Calculated properties

When Co2PtPdCu2 in P-4m2, #115 is calculated with MACE-MPA-0 (machine-learned potential), the formation energy is 0.49 eV/atom. We ran SCAN on ordered MgZr0.5Ti0.5O3 in R3, #146 ((2+2) SL) (remark: doubtful: it includes the strain energy of another functional's geometry) and found that its formation energy is -3.37 eV/atom. We ran PBEsol on WSiO4 in I41md, #109 and found that its formation energy is -2.20 eV/atom. When CuAgAl2O4 in R-3m, #166 ((1+1) SL) is calculated with MACE-MPA-0 (machine-learned potential), the formation energy is -2.15 eV/atom. When ZnInAsS in R3m, #160 is calculated with PBEsol, the formation energy is -0.39 eV/atom. When Hf2ZrTaW4Si4 in Amm2, #38 ((1+1) SL) is calculated with HSE06, the formation energy is -0.41 eV/atom. We ran LDA on SnMoO4 in I41md, #109 (remark: doubtful: it includes the strain energy of another functional's geometry) and found that its formation energy is -2.03 eV/atom. When Hf2RuRh in P4/mmm (3 + 3 superlattice) is calculated with r2SCAN, the formation energy is -0.90 eV/atom. When Ba2Sr2Hg3Ga in Pmm2, #25 ((1+1) SL) is calculated with PET-OMat-S (machine-learned potential), the formation energy is -0.44 eV/atom. In the lab, MgGeO3 (phase not stated) shows a formation enthalpy of -1208.3 kJ/mol (298 K). When CaIrO3-type magnesium metagermanate is calculated with LDA (remark: doubtful: it includes the strain energy of another functional's geometry), the formation energy is -2.48 eV/atom. When ordered Cu2GeTe0.5S0.5Se2 in Cm, #8 ((2+2) SL) is calculated with PBEsol, the formation energy is -0.19 eV/atom. Measurements on Lu2O3 (cubic, Ia-3) find a formation enthalpy of -1878.2 kJ/mol (298 K). When A-type lutetia in P-3m1, #164 is calculated with MACE-MPA-0 (machine-learned potential), the formation energy is -3.77 eV/atom. We ran LDA on Mn2FeIr2CoAlGa in Pmm2, #25 ((1+1) SL) (remark: doubtful: it includes the strain energy of another functional's geometry) and found that its formation energy is -0.20 eV/atom. When CoRhIn4 in Pmmm, #47 ((2+2) SL) is calculated with vdW-DF-cx, the formation energy is -0.09 eV/atom. When Co3Pt in I4/mmm, #139 is calculated with LDA, the formation energy is -0.02 eV/atom. When NbAs in I41md is calculated with LAK, the formation energy is -0.70 eV/atom. When HfTiC in R-3m, #166 ((2+2) SL) is calculated with PET-OMAD-S (machine-learned potential), the formation energy is -0.68 eV/atom. Measurements on GeS2 (phase not stated) find a formation enthalpy of -125.4 kJ/mol (298 K). When germanium(IV) sulfide in P21/c, #14 is calculated with rev-vdW-DF2, the formation energy is -0.40 eV/atom. When gold difluoride in Immm, #71 is calculated with rev-vdW-DF2, the formation energy is -0.82 eV/atom. We ran TM on ordered Hf0.5Ti0.5PdNiAl in P-4m2, #115 ((1+1) SL) (remark: doubtful: it includes the strain energy of another functional's geometry) and found that its formation energy is -0.64 eV/atom. We ran vdW-DF-cx on NbIn in R-3m, #166 (remark: doubtful: it includes the strain energy of another functional's geometry) and found that its formation energy is 0.28 eV/atom. We ran SevenNet-l3i5 (machine-learned potential) on FeCoNi3 in R3m, #160 and found that its formation energy is 0.01 eV/atom. We ran PBEsol on ordered Li0.5Na0.5Ta0.5Nb0.5Se3 in Amm2, #38 ((2+2) SL) and found that its formation energy is -0.61 eV/atom. We ran MACE-MPA-0 (machine-learned potential) on Ca2Co2SnSi in P21/m (2 + 2 superlattice) and found that its formation energy is -0.43 eV/atom. We ran WC on ScInNb2O8 in P21, #4 ((2+2) SL) (remark: doubtful: it includes the strain energy of another functional's geometry) and found that its formation energy is -2.72 eV/atom. We ran LDA on HfGeO4 in I41/amd (remark: doubtful: it includes the strain energy of another functional's geometry) and found that its formation energy is -2.99 eV/atom. When V5Cu in P4/mmm, #123 is calculated with vdW-DF2 (remark: doubtful: it includes the strain energy of another functional's geometry), the formation energy is 0.09 eV/atom. We ran PBEsol on Y10BC in P2/m, #10 ((1+1) SL) and found that its formation energy is -0.04 eV/atom. We ran r2SCAN on Ti2PdIrSiGe in P21, #4 ((2+2) SL) and found that its formation energy is -0.86 eV/atom. We ran PET-OMat-S (machine-learned potential) on SrNi3 in R-3m, #166 and found that its formation energy is -0.05 eV/atom. We ran LDA on Ti2AlInN in P2/m, #10 ((1+1) SL) (remark: doubtful: it includes the strain energy of another functional's geometry) and found that its formation energy is -1.14 eV/atom. When Mg2RuCu in P4/mmm, #123 is calculated with HSE06, the formation energy is -0.07 eV/atom.